First-principles data

At the r2SCAN+rVV10 level, C18H4I4N4S4 (P-1, triclinic) (at 2 GPa) shows an a of 6.449 angstrom, a cell parameter along the b axis of 7.635 angstrom, a c lattice constant of 10.37 angstrom, a mass per unit volume of 3.162 g/cc, an average distance from each atom to its closest neighbor of 1.412 angstrom and a shortest N nearest-neighbour distance of 1.301 angstrom. At the DFT-r2SCAN level, Hg4SnSe5 (R-3m, rhombohedral) (on the lattice of Pb4SnSe5) shows a calculated electronic band gap of 0.00 eV. At the DFT-r2SCAN level, Ta2B (I4/mcm) (+3% uniaxial strain along [100]) shows a DOS near EF (about ±0.2 eV) of 0.445 states/eV per atom, an energy difference ΔE with respect to the unstrained lattice of 16.63 meV per atom and a longitudinal stress in uniaxial tension (+) or compression (−) of 12.74 GPa. At the DFT (LDA) level, 2H-NbS2 (P63/mmc) shows a DOS near EF (about ±0.2 eV) of 0.925 states/eV per atom.